Computed values

sodium strontium iridium oxide (NaSr2IrO6) in P21/c by HSE -> calculated smallest direct gap 1.28 eV
Dy6H8O3Cl4 in P3m1 by HSE (remark: 4f levels left out) -> calculated smallest direct gap 2.91 eV
aluminum monoselenide in P63/mmc by HSE -> calculated smallest direct gap 2.96 eV, calculated E_g^SOC 1.79 eV
zinc oxide in Immm by HSE -> calculated smallest direct gap 2.33 eV; vs measured: ZnO (P63mc): band gap = 3.35 eV (300 K)
RaHfN2 in P4/nmm by HSE -> calculated smallest direct gap 2.26 eV, calculated E_g^SOC 1.91 eV
yttrium copper oxide (YCuO2) in P21/m by r²SCANh -> calculated smallest direct gap 2.63 eV, density 4.96 g/cc, energy above the convex hull of competing phases 39 meV/atom
cesium bismuth sulfide (Cs3BiS3) in P213 by HSE -> calculated smallest direct gap 3.30 eV, calculated E_g^SOC 3.06 eV
Mg12O11(O2) in Cmme by HSE -> calculated smallest direct gap 4.69 eV
titanyl nitrate in Cmc21 by r²SCAN+U+rVV10 -> calculated smallest direct gap 2.51 eV
YThO3I in P4/nmm by HSE -> calculated smallest direct gap 4.87 eV, calculated E_g^SOC 4.23 eV
Sm2SiO4(SeO4) in P-1 by HSE (remark: 4f levels left out) -> calculated smallest direct gap 4.71 eV, calculated E_g^SOC 4.63 eV
CsSrBr3 in Pnma by HSE -> calculated smallest direct gap 5.80 eV
Be4Se3S in I-42m by HSE -> calculated smallest direct gap 3.56 eV, density 3.88 g/cc, energy above the convex hull of competing phases 9 meV/atom
Lu3As5O12 in R3 by HSE -> calculated smallest direct gap 4.99 eV, calculated E_g^SOC 4.97 eV, density 6.33 g/cc, energy above the convex hull of competing phases 30 meV/atom
Zn3Ga6Ge3As4P8 in C2 by r²SCAN -> calculated smallest direct gap 1.60 eV
ThB2O5 in P3121 by HSE -> calculated smallest direct gap 6.81 eV
lanthanum yttrium oxide (La4Y2O9) in C2/m by HSE -> calculated smallest direct gap 5.44 eV
gallium osmium oxide (GaOsO4) in C2/m by r²SCAN -> calculated smallest direct gap 0.54 eV
magnesium titanium oxide (Mg6TiO8) in Fm-3m by r²SCAN -> calculated smallest direct gap 4.19 eV
stannous sulfate in Pnma by HSEsol -> calculated smallest direct gap 5.46 eV, calculated E_g^SOC 5.43 eV, density 3.95 g/cc; vs measured: density = 4.15 g/cm³
Al12O17 in Cmcm by HSE -> calculated smallest direct gap 3.27 eV
calcium diazenide in I4/mmm by HSE -> calculated smallest direct gap 1.58 eV
sodium magnesium ruthenium hydride (Na2MgRuH6) in Fm-3m by HSE -> calculated smallest direct gap 2.71 eV, calculated E_g^SOC 2.64 eV
strontium lanthanum oxide (SrLa2O4) in Pnma by HSE -> calculated smallest direct gap 4.75 eV, calculated E_g^SOC 4.66 eV